{"formula": "amorphous 3:2:1 indium-gallium-zinc oxide", "case": "In atom (bonded to 5 O and 1 H; to 6 O without the defect; 2.20 Å from the defect) at an O vacancy holding one H (charge -1; as H on metal; the missing O was bonded to 2 In, 1 Ga and 1 Zn; nearest metals Zn at 1.8 Å, Ga at 2.0 Å, In at 2.2 Å, In at 2.6 Å and In at 3.3 Å)", "xc": "r2SCAN", "remark": "not checked against measurements; a learned potential made the glass; it may ionize in a larger cell; metals trap two of the electrons, and in HSE06 such forms are almost never as stable as charge +1; includes a lasting rearrangement of the glass; without the cell's charged background, about 0.2 eV higher per unit of positive charge; with the core hole its sign may differ", "ΔEB(In 1s, initial state) with respect to the pristine-film In average [eV]": 0.74, "initial-state ΔBE(In 1s) vs. the same atom without the defect [eV]": 0.36}